Within a dielectric-dependent hybrid with spin–orbit coupling, the NaNbO3/Ba0.5Ca0.5Sn0.75Ti0.25O3 heterojunction on a (001) SrTiO3 substrate is found to have a hole barrier from the first layer into the second of 0.376 eV, a theoretical first layer's gap of 3.48 eV and a theoretical second layer's gap of 5.26 eV.
Within HSE06 with spin–orbit coupling, the AlGaN (Al fraction 0.1875)/In0.3125Al0.1875Ga0.5N heterojunction on a (10−10) GaN substrate (remark: this method failed a lab check: barrier for holes) is found to have a hole barrier from the first layer into the second of -0.298 eV.